Formula & Space group & System & Theory & Result \\
\hline
Pb4Cd4S7Se & Cm & +2.4% uniaxial strain along [001] & DFT-PBEsol & elastic strain energy 0.627 meV atom⁻¹; longitudinal stress in uniaxial tension (+) or compression (−) 0.332 GPa \\
Ga4TeSe2S & #156 & (0001)-plane biaxial strain: +1.5% & PET-MAD-S 1.6+D3(BJ) (machine-learned potential) & elastic strain energy 3.655 meV atom⁻¹; mean in-plane stress σ∥ (positive = tensile) 1.561 GPa \\
RuMnLaSi2 & #119 & [100] axis strained uniaxially by -1.5% & SevenNet-l3i5 (machine-learned potential) & elastic strain energy 1.337 meV atom⁻¹; longitudinal stress in uniaxial tension (+) or compression (−) -1.602 GPa \\
SnGe3 & Cm & +3% shear strain between [001] and [100] & GFN1-xTB (tight binding) & elastic strain energy 1.739 meV atom⁻¹; shear component of the stress tensor 0.699 GPa \\
Zr2LaKO6 & #121 & (001)-plane biaxial strain: -2.4% & SevenNet-l3i5 (machine-learned potential) & elastic strain energy 13.59 meV atom⁻¹; mean in-plane stress σ∥ (positive = tensile) -6.449 GPa \\
V2HfC2Si & #156 & -3.6% biaxial strain in (0001), no Poisson relaxation & PET-OMat-S (machine-learned potential) & elastic strain energy 43.08 meV atom⁻¹; mean in-plane stress σ∥ (positive = tensile) -17.20 GPa \\
ZnMg3O4 & #123 & under uniaxial strain of -3.6% in the [001] direction, other dimensions fixed & DFT-PBE & elastic strain energy 12.36 meV atom⁻¹; longitudinal stress in uniaxial tension (+) or compression (−) -11.73 GPa \\
Fe5Y & #191 & (0001)-plane biaxial strain: -2% & SevenNet-0 (machine-learned potential) & elastic strain energy 5.873 meV atom⁻¹; mean in-plane stress σ∥ (positive = tensile) -3.337 GPa \\
cubic perovskite NbBaO3 & #221 & under uniaxial strain of +1.5% in the [110] direction, other dimensions fixed & CHGNet 0.3.0 (machine-learned potential) & elastic strain energy 2.082 meV atom⁻¹; longitudinal stress in uniaxial tension (+) or compression (−) 2.966 GPa \\
hexagonal lanthanum chloride & #176 & (0001)-plane biaxial strain: +3.6% & revPBE+D3(BJ) & elastic strain energy 8.180 meV atom⁻¹; mean in-plane stress σ∥ (positive = tensile) 1.326 GPa \\
MgZnSn2O6 & R3 & +2.4% biaxial strain in the (0001) plane & MACE-MPA-0 (machine-learned potential) & elastic strain energy 13.46 meV atom⁻¹; mean in-plane stress σ∥ (positive = tensile) 7.451 GPa \\
Sn2S3Se & - & sheet, +3% uniaxial strain along a shortest lattice vector & DFT-PBEsol & elastic strain energy 6.653 meV atom⁻¹; uniaxial membrane stress (negative in compression) 1.784 N/m \\